Task: estimate the rev-vdW-DF2 result for the Al(CH3)F adsorbate on the Al/Ir-terminated IrAl(110) facet.
Answer: nearest surface Ir distance from adsorbate Al 2.56 angstrom, shortest Al-Al bond length at the adsorbate/surface interface 2.73 angstrom, nearest surface Al distance from adsorbate F 1.90 angstrom, Al-C bond length of the adsorbed species 1.95 angstrom, C-H bond length of the adsorbed species 1.10 angstrom and Al-F bond length of the adsorbed species 1.83 angstrom